| crystal | system | method | remark | result |
|---|---|---|---|---|
| gaseous PdO | name: palladium monoxide | binary-encounter-Bethe (BEB) theory on G0W0 levels//ωB97X-D3(BJ) | not checked against measurements | total electron-impact ionization cross section at 70 eV 8.49 Å²; total electron-impact ionization cross section at 100 eV 8.49 Å²; total electron-impact ionization cross section at 200 eV 7.17 Å²; total electron-impact ionization cross section at 500 eV 4.46 Å²; total electron-impact ionization cross section at 1000 eV 2.77 Å² |
| the reaction WOCl4* → WCl4* + O* on Si-terminated tetragonal WSi2(112) precovered with 7.2 H per nm² | 1.24 nm² cell | harmonic transition-state theory on r²SCAN+rVV10//rev-vdW-DF2 | the same calculation in rev-vdW-DF2 missed its lab check on clean surfaces' barriers; the layer rearranges into a higher form than its reference, and a lower one may exist; DFT didn't follow the whole path; may be too fast, as any rise to the separated fragments isn't counted | log10 of the forward rate constant in s⁻¹ (200 °C) -0.6; log10 of the forward rate constant in s⁻¹ (300 °C) 1.8; log10 of the forward rate constant in s⁻¹ (400 °C) 3.5 |
| amorphous In-Zn-O with In:Zn = 1:2 | Zn atom (bonded to 4 O at 1.94 to 2.06 Å), melt-quench model no. 5, without defects | r²SCAN | such values missed their lab check; a learned potential made the glass | quadrupole coupling C_Q of ⁶⁷Zn 38.7 MHz; field-gradient asymmetry η 0.26 |
| unsupported ultrathin film of rutile-phase SnO2 (P42/mnm) consisting of 6 cation planes parallel to (110) | p(2×1), clean surfaces, 2 substitutional N at O sites with 1 O vacancy per 43 Å² cell, dopants in the second cation layer from the surface | r²SCAN+rVV10 | this method missed its lab check | segregation energy from the film's middle (negative if favorable) -0.157 eV per N |